Calculated properties

When WRe in Cmmm (-1% biaxial strain in the (100) plane) is calculated with SevenNet-l3i5 (machine-learned potential), the energy relative to the unstrained cell is 1.879 meV/atom and the mean in-plane stress, positive in tension is -1.880 GPa.

We ran r²SCAN on MgZnSi2O6 in C2/c (+1.5% shear strain between [100] and [010]) and found that its energy relative to the unstrained cell is 0.514 meV/atom and its shear stress is 1.008 GPa.

We ran GGA-PBEsol on Ga$_2$AlP$_3$ in P3m1, trigonal (-2.4% uniaxial strain along [1-100]) and found that its energy relative to the unstrained cell is 4.868 meV/atom and its uniaxial stress, positive in tension is -3.194 GPa.

When TaWMo$_3$P$_5$ in P3m1, trigonal (-2.4% biaxial strain in the (10-10) plane) is calculated with PET-MAD-S 1.6 (machine-learned potential), the energy relative to the unstrained cell is 23.21 meV/atom and the mean in-plane stress, positive in tension is -10.98 GPa.

When beta-Sn3N4 in P63/m (+1.5% uniaxial strain along [0001]) is calculated with r²SCAN, the energy relative to the unstrained cell is 2.730 meV/atom and the uniaxial stress, positive in tension is 3.408 GPa.

When Rb2NiTe2 in Immm (+3% shear strain between [100] and [010]) is calculated with LDA, the energy relative to the unstrained cell is 1.774 meV/atom and the shear stress is 0.602 GPa.

When cubic ZnS (-1% biaxial strain in the (001) plane) is calculated with CHGNet 0.3.0 (machine-learned potential), the energy relative to the unstrained cell is 0.910 meV/atom and the mean in-plane stress, positive in tension is -0.669 GPa.

When MgZn$_5$O$_6$ in P3m1, trigonal (+1% uniaxial strain along [1-100]) is calculated with PET-MAD-S 1.6 (machine-learned potential), the energy relative to the unstrained cell is 0.394 meV/atom and the uniaxial stress, positive in tension is 1.151 GPa.

When ordered Al$_{0.5}$Ga$_{1.5}$O$_3$ in Cm, monoclinic (-0.75% biaxial strain in the (001) plane) is calculated with GFN1-xTB (tight binding), the energy relative to the unstrained cell is 1.007 meV/atom and the mean in-plane stress, positive in tension is -1.968 GPa.

We ran r²SCAN on tetragonal PbTiO3 in P4mm (+2% biaxial strain in the (001) plane, other dimensions held) and found that its energy relative to the unstrained cell is 9.865 meV/atom and its mean in-plane stress, positive in tension is 5.668 GPa.

We ran PBE+D3(BJ) on Mo$_4$SSe$_5$Te$_2$ in P3m1, trigonal (+1.6% biaxial strain in the (0001) plane) and found that its energy relative to the unstrained cell is 6.246 meV/atom and its mean in-plane stress, positive in tension is 3.173 GPa.

When ordered Si$_{0.5}$Ge$_{0.5}$ in R-3m, rhombohedral (+1% biaxial strain in the (0001) plane) is calculated with PET-MAD-S 1.6 (machine-learned potential), the energy relative to the unstrained cell is 2.321 meV/atom and the mean in-plane stress, positive in tension is 1.711 GPa.

We ran r²SCAN on ordered K$_{0.5}$Na$_{0.5}$H in P4/mmm, tetragonal (+4.5% shear strain between [110] and [001]) and found that its energy relative to the unstrained cell is 1.730 meV/atom and its shear stress is 0.670 GPa.

When Ag$_2$PdP$_2$O$_7$ in C2/c, monoclinic (-2% biaxial strain in the (010) plane) is calculated with GGA-PBE, the energy relative to the unstrained cell is 3.147 meV/atom and the mean in-plane stress, positive in tension is -1.625 GPa.

When HfSiC$_2$ in R3m, rhombohedral (+1.12% shear strain between [11-20] and [1-100]) is calculated with LDA, the energy relative to the unstrained cell is 0.503 meV/atom and the shear stress is 1.130 GPa.

When zinc-blende GeC (+2% biaxial strain in the (001) plane, other dimensions held) is calculated with GGA-PBEsol, the energy relative to the unstrained cell is 12.26 meV/atom and the mean in-plane stress, positive in tension is 8.065 GPa.

When HfSi3O8 in C2/m (+1.5% shear strain between [010] and [100]) is calculated with GGA-PBE, the energy relative to the unstrained cell is 1.107 meV/atom and the shear stress is 2.603 GPa.

We ran vdW-DF-cx on ordered Cs$_{0.5}$Rb$_{0.5}$Cl in P-3m1, trigonal (+3% biaxial strain in the (0001) plane) and found that its energy relative to the unstrained cell is 5.455 meV/atom and its mean in-plane stress, positive in tension is 0.739 GPa.

We ran GFN1-xTB (tight binding) on ordered WS$_{1.5}$Se$_{0.5}$ in P3m1, trigonal (-1% biaxial strain in the (0001) plane) and found that its energy relative to the unstrained cell is 2.548 meV/atom and its mean in-plane stress, positive in tension is -2.386 GPa.

When CsRbClI in P4mm, tetragonal (-1.2% biaxial strain in the (001) plane) is calculated with optB88-vdW, the energy relative to the unstrained cell is 1.607 meV/atom and the mean in-plane stress, positive in tension is -0.465 GPa.

We ran rev-vdW-DF2 on beta-SnSe (-0.75% biaxial strain in the (010) plane) and found that its energy relative to the unstrained cell is 1.189 meV/atom and its mean in-plane stress, positive in tension is -0.941 GPa.

When LaYAl2O6 in I-42m (-2% biaxial strain in the (001) plane) is calculated with PET-OMat-S (machine-learned potential), the energy relative to the unstrained cell is 9.103 meV/atom and the mean in-plane stress, positive in tension is -7.059 GPa.

We ran MACE-MPA-0 (machine-learned potential) on BaSrZr$_2$O$_6$ in R3m, rhombohedral (+1.5% biaxial strain in the (0001) plane) and found that its energy relative to the unstrained cell is 5.545 meV/atom and its mean in-plane stress, positive in tension is 3.863 GPa.

We ran PET-OMat-S+D3(BJ) (machine-learned potential) on ordered WS$_{1.25}$Se$_{0.75}$ in Pm, monoclinic (+2% biaxial strain in the (001) plane) and found that its energy relative to the unstrained cell is 11.12 meV/atom and its mean in-plane stress, positive in tension is 4.686 GPa.

We ran GGA-PBEsol on ordered W$_{0.5}$Mo$_{0.5}$Si$_2$ in P2, monoclinic (+1.5% biaxial strain in the (001) plane) and found that its energy relative to the unstrained cell is 7.511 meV/atom and its mean in-plane stress, positive in tension is 6.109 GPa.

When ScCu$_2$InO$_4$ in P-3m1, trigonal (+2% biaxial strain in the (0001) plane, other dimensions held) is calculated with GGA-PBE, the energy relative to the unstrained cell is 8.217 meV/atom and the mean in-plane stress, positive in tension is 4.574 GPa.

We ran MACE-MPA-0 (machine-learned potential) on ordered Sn$_{0.1}$Ge$_{0.9}$ in Imm2, orthorhombic (-2% biaxial strain in the (100) plane) and found that its energy relative to the unstrained cell is 8.568 meV/atom and its mean in-plane stress, positive in tension is -2.864 GPa.

When TaNbO$_5$ in Pmm2, orthorhombic (+2% biaxial strain in the (001) plane) is calculated with SevenNet-l3i5+D3(BJ) (machine-learned potential), the energy relative to the unstrained cell is 9.452 meV/atom and the mean in-plane stress, positive in tension is 5.641 GPa.

When Sn$_2$GeSe$_3$ in P-3m1, trigonal (-1.5% biaxial strain in the (0001) plane) is calculated with GGA-PBE, the energy relative to the unstrained cell is 3.198 meV/atom and the mean in-plane stress, positive in tension is -1.287 GPa.

When PdPtGeSi in Pm (-1.5% biaxial strain in the (100) plane) is calculated with PET-MAD-S 1.6 (machine-learned potential), the energy relative to the unstrained cell is 4.600 meV/atom and the mean in-plane stress, positive in tension is -3.179 GPa.

When SiO$_2$ in P1, triclinic (-1.2% biaxial strain in the (001) plane) is calculated with GGA-PBEsol, the energy relative to the unstrained cell is 1.535 meV/atom and the mean in-plane stress, positive in tension is -0.976 GPa.

We ran GGA-PBE on SrPbTi$_2$O$_6$ in P4/mmm, tetragonal (-2% biaxial strain in the (001) plane) and found that its energy relative to the unstrained cell is 10.70 meV/atom and its mean in-plane stress, positive in tension is -7.258 GPa.